DFT results

| Crystal | Symmetry | Case | Functional | Remark | Heat of formation [eV atom⁻¹] | experimental value |
|---|---|---|---|---|---|---|
| Ga₂AlNP₂ | Imm2 | - | PW91 | doubtful: it includes the strain energy of another functional's geometry | -0.47 | - |
| Li₃Cd | Fm-3m | - | GGA-PBEsol | - | -0.17 | - |
| MnFeCo2 | Immm | - | GGA-PBEsol | doubtful: it includes the strain energy of another functional's geometry | 0.12 | - |
| r-boron nitride | R3m | 2D form, number of layers: 1 | PET-OMat-S (machine-learned potential) | doubtful: it includes the strain energy of another functional's geometry | -1.33 | - |
| In₄AlP₂As₃ | R3m | - | PET-OMat-S (machine-learned potential) | - | -0.26 | - |
| Cs3RbAs4O8 | Pm | - | MACE-MPA-0+D3(BJ) (machine-learned potential) | - | -1.68 | - |
| IrPtGe₂ | Pmn2₁ | - | LDA | - | -0.47 | - |
| In₂Te₃ (diindium tritelluride) | Imm2 | - | PET-OMAD-S (machine-learned potential) | - | -0.26 | In2Te3 (F-43m): formation enthalpy = -191.7 kJ/mol, or -0.3974 eV/atom |
| Sc₃BiS₂Se₂Te₂ | - | 2D form | LDA | - | -1.29 | - |
| NbAs₂ (niobium diarsenide) | I4/mmm | - | PET-OMat-S (machine-learned potential) | - | -0.37 | - |
| rhombohedral K2Sn2O3 | R-3m | - | MACE-MPA-0 (machine-learned potential) | - | -1.56 | - |
| MgCdSeS | Cm | - | GGA-PBEsol | - | -0.96 | - |
| FeB-type zirconium monosilicide | - | - | PET-OMAD-S (machine-learned potential) | - | -1.03 | formation enthalpy = -37 kcal/mol (FeB type, 298 K) |
| ordered In₀.₅Ga₀.₅N | P3m1 | - | GGA-PBEsol | - | -0.25 | - |
| HfZrSi₂S₂ | Imma | - | GGA-PBEsol | - | -1.29 | - |
| monoclinic lithium sulphate | - | - | r2SCAN+D4 | doubtful: it includes the strain energy of another functional's geometry | -2.12 | formation enthalpy = -343.33 kcal/mol (β) |